Formula, Case, Theory, Remark, "Vacancy-mechanism activation energy referenced to Pd self-diffusion, ΔEm − Eb with Eb positive for attraction [eV]"
Hf_Pd in a-Pd80Si20, mean over sites, RPBE on r2SCAN geometries, the same calculation in r2SCAN missed its lab check; a learned potential made the glass; some hops differ from the host atom's; sites were chosen for an easy hop of the host's atom, 0.12